Computed values

## PtCu3 (Pm-3m)
mTASK results
N(E) within ~0.4 eV of EF: 0.426 states/eV per atom

## ordered Ta1.5Nb0.5VC3 (P3m1)
HSE12 results
N(E) within ~0.4 eV of EF: 0.283 states/eV per atom

## Hf2NbTi2C5 (R-3m), silver-for-titanium substitution, 1 in 8
SCAN+rVV10 results
N(E) within ~0.4 eV of EF: 0.282 states/eV per atom

## Ta4Cr3C7 (R3)
r2SCAN results
N(E) within ~0.4 eV of EF: 0.262 states/eV per atom
spin polarization around the Fermi energy: 11.99 %
max. atomic spin moment ms: 2.363 μB

## MgYAu2 (P63/mmc), cadmium-for-magnesium substitution, 1 in 8
HSE06 results
N(E) within ~0.4 eV of EF: 0.449 states/eV per atom

## W2Co3Cu2Ni (C2)
r2SCAN results
N(E) within ~0.4 eV of EF: 0.564 states/eV per atom
mixing energy relative to W2Co3Ni3 and W2Co3Cu3 in the R32 structure: -9.278 meV/atom

## MgRuIrSn (F-43m)
r2SCAN results
N(E) within ~0.4 eV of EF: 0.398 states/eV per atom

## YTe2 (P4/nmm), neutral nitrogen interstitial, 24-atom cell
HSE06 results
remark: doubtful
N(E) within ~0.4 eV of EF: 0.296 states/eV per atom

## La3Au8Al3 (P-1)
PBEsol results
N(E) within ~0.4 eV of EF: 0.513 states/eV per atom

## Ir7Al (Fm-3m), neutral Ir-on-Al antisite, 32-atom cell
HSE06 results
N(E) within ~0.4 eV of EF: 0.532 states/eV per atom

## Ti4InN2S (P-6m2), neutral S vacancy, 32-atom cell
HSEsol results
N(E) within ~0.4 eV of EF: 0.437 states/eV per atom

## Ta2Re5 (C2/m)
PBEsol results
N(E) within ~0.4 eV of EF: 0.706 states/eV per atom

## Ti2WCo3Al2Ge (Pm)
optB88-vdW results
N(E) within ~0.4 eV of EF: 0.793 states/eV per atom

## Zr2NbMoS8 (Imm2)
GFN1-xTB (tight binding) results
remark: doubtful: it relaxed to a cell whose proportions differ from the given one's by over 8%
N(E) within ~0.4 eV of EF: 0.671 states/eV per atom

## BaTeSe2 (P4mm)
r2SCAN results
N(E) within ~0.4 eV of EF: 0.235 states/eV per atom

## Ru2PtAl3 (Cmmm), cadmium-for-aluminum substitution (14-fold site), 1 in 12
WC results
N(E) within ~0.4 eV of EF: 0.477 states/eV per atom